When the reaction NiCp(NO)* → Ni(Cp)* + NO* on Ni/Si-terminated NiSi(010) (axes b < a < c) is calculated with RPBE//rev-vdW-DF2 (remark: this method puts whole depositions too far uphill), the ΔE_rxn (species adsorbed separately) is -0.42 eV.

We ran rev-vdW-DF2 on the surface step HCOOH* + Cl* → HCOO* + HCl* on an Mo(110) slab carrying 5.3 preadsorbed Cl atoms per nm² (simulation cell of 1.12 nm² in the surface plane) (remark: not checked against measurements; the layer rearranges into a higher form than its reference, and a lower one may exist; an adsorbed state may be short-lived) and found that its ΔE_rxn (species adsorbed separately) is 0.63 eV.

When CO* → C* + O* on Ru(10-15) is calculated with rev-vdW-DF2 (remark: not checked against measurements), the ΔE_rxn (species adsorbed separately) is -0.33 eV.

We ran rev-vdW-DF2//r²SCAN+rVV10 on the etch step *IrBr + *Br → IrBr2(g) (the Ir is an adatom, and takes Br from the terrace) on Ir(111) + 3.9 Br nm⁻² (terrace) (lateral cell area of 1.02 nm²) (remark: not checked against measurements; its electronic state is in doubt) and found that its E_rxn to the adsorbed product state is -0.11 eV.

We ran RPBE//rev-vdW-DF2 on the elementary step SiBrCH3* + * → CH3* + SiBr* on Si-terminated Mo3Si(110) (remark: not checked against measurements) and found that its ΔE_rxn (species adsorbed separately) is 0.14 eV.

We ran ωB97M-V//r²SCAN+rVV10 on the reaction PhSH → SPh* + H* (by S-H scission, opening one of the surface's Si-O bonds; PhSH = benzenethiol) on SiOCH model surface of methylated a-SiO2 (2.8 Si-CH3/nm², 1.4 OH/nm²) (lateral cell area: 1.45 nm²) (remark: not checked against measurements; one patch of a glass that a learned potential made; the slab may have a lower form) and found that its reaction energy from the separated reactants to the adsorbed products is -1.25 eV.

We ran r²SCAN+rVV10//rev-vdW-DF2 on the reaction Cu(CH3N(CH3)CH2C(CH3)O)(dmap)* → Cu(dmap)* + CH3N(CH3)CH2C(CH3)O* on Cu(111) (dmap: 1-dimethylamino-2-propoxide) (remark: this method puts whole depositions too far uphill) and found that its ΔE_rxn (species adsorbed separately) is 0.00 eV.

When the reaction Si-O + HCl → Si-Cl + H-O of one molecule with one Si-O bond in amorphous organosilicate dielectric (SiCOH) with a CH2 bridge fraction of 0.25 (model composition Si32C16O48H32) (mean value for 3 representative bonds) is calculated with r²SCAN+rVV10 (remark: this method missed its lab check on reaction energies; the glass is a bond-switching model; at some sites the attacked bond doesn't fully break), the reaction energy ΔE referenced to the isolated molecule and the bare glass, negative if favorable is 1.09 eV.